Calculated properties

TiSnSe$_4$ [Imma, No. 74] | PBEsol | longest distance from Sn to its first shell of neighbours: 2.752 Å
Ag3Cu3Sn2 [Pm], -1.5% biaxial strain in the (001) plane | PBEsol | longest distance from Sn to its first shell of neighbours: 2.977 Å | strain normal to the (001) plane: 1.744 %
ordered SnS$_{0.5}$Se$_{0.5}$ [Amm2, No. 38], -2% biaxial strain in the (001) plane | rev-vdW-DF2 | longest distance from Sn to its first shell of neighbours: 2.924 Å | strain normal to the (001) plane: 0.763 %
Ba2SnTiO6 [Amm2], +1.5% uniaxial strain along [001] | PBEsol | longest distance from Sn to its first shell of neighbours: 2.073 Å | mean transverse strain: -0.266 %
Fe4SnGe7 [Amm2], -1% biaxial strain in the (100) plane | PBEsol | longest distance from Sn to its first shell of neighbours: 3.127 Å | strain normal to the (100) plane: 0.593 %
Sn5Ge5Si6 [Cm], +0.75% biaxial strain in the (001) plane | PBEsol | longest distance from Sn to its first shell of neighbours: 2.760 Å | strain normal to the (001) plane: -0.496 %
BaCu2SnSe4 [Ama2] | PBE | longest distance from Sn to its first shell of neighbours: 2.614 Å
Sn$_2$CSi$_5$ [Cmm2, No. 35], -2.25% uniaxial strain along [010] | r²SCAN | longest distance from Sn to its first shell of neighbours: 2.543 Å | mean transverse strain: 0.515 %
SnGeSiS$_6$ [Cc, No. 9], -2% biaxial strain in the (001) plane | r²SCAN | longest distance from Sn to its first shell of neighbours: 2.445 Å | strain normal to the (001) plane: 1.752 %
ordered Sn$_{0.3}$Ge$_{0.3}$Si$_{0.4}$ [Imm2, No. 44], +3.6% biaxial strain in the (100) plane | PBE | longest distance from Sn to its first shell of neighbours: 2.708 Å | strain normal to the (100) plane: -2.120 %
MgSn$_5$O$_6$ [Cm, No. 8], +1.6% uniaxial strain along [010] | PBE | longest distance from Sn to its first shell of neighbours: 2.292 Å | mean transverse strain: -0.196 %
Sn2Si3 [Imm2] | PBE | longest distance from Sn to its first shell of neighbours: 2.794 Å